First-principles data

a-InGaZnO₄ functionalized with OH at 6.9 groups/nm², surface Zn atom (bonded to 3 O, and to Cl of the adsorbate; 0.6 Å below the adsorbate-free surface's top heavy atom) beside intact adsorbed ZnCl2, areal coverage of 0.86 per square nanometer by r²SCAN+rVV10 (remark: one small patch, and a learned potential made the glass; the surface is metastable, as it has a lower form; a bond of the surface opens) => shortest bond length Zn-O 1.90 Å, longest bond length Zn-O 1.98 Å, bond length Zn-Cl (to the adsorbate) 2.38 Å
fluorinated wurtzite ZnO(10-10), with 11.9 F per nm², surface Zn atom (bonded to 3 O and F, and to O of the adsorbate; 2.5 Å below the adsorbate-free surface's top heavy atom) beside reacted HCOOH (split into CHO2 (on Zn) and H (on O)), coverage 0.75 per nm² by r²SCAN+rVV10 (remark: the surface is metastable, as it has a lower form; other products may be lower) => shortest bond length Zn-O 1.99 Å, longest bond length Zn-O 2.02 Å, bond length Zn-F 2.14 Å, bond length Zn-O (to the adsorbate) 2.13 Å